β-Si3N4 (space group P63/m), Si on N's site, on the N site with 3 Si neighbours at a mean 1.73 Å, net spin 1 μB at charge 0 and 0 μB at charge -1, in a metastable form at charge -1 by DD-r²SCAN (remark: one charge is never the lowest (negative U); such values missed their lab check) → E(q = 0, R_eq of q = -1) − E(q = 0, R_eq of q = 0) 0.73 eV, Huang–Rhys factor for lattice relaxation after the charge-state change -1 → 0, evaluated in charge state 0 8.9, effective mode energy in charge state 0, one-dimensional 0/-1 configuration coordinate 72 meV, E(q = -1, R_eq of q = 0) − E(q = -1, R_eq of q = -1) 0.74 eV, Huang–Rhys factor for lattice relaxation after the charge-state change 0 → -1, evaluated in charge state -1 9.0, effective mode energy in charge state -1, one-dimensional 0/-1 configuration coordinate 73 meV
monoclinic HfO2 (space group P21/c), Se on O's site, on the O site with 3 Hf neighbours at a mean 2.08 Å, net spin 0 μB at charge 0 and 1 μB at charge -1 by HSE06 (remark: such values missed their lab check) → E(q = 0, R_eq of q = -1) − E(q = 0, R_eq of q = 0) 0.90 eV, Huang–Rhys factor for lattice relaxation after the charge-state change -1 → 0, evaluated in charge state 0 23, effective mode energy in charge state 0, one-dimensional 0/-1 configuration coordinate 31 meV, effective mode energy in charge state -1, one-dimensional 0/-1 configuration coordinate 27 meV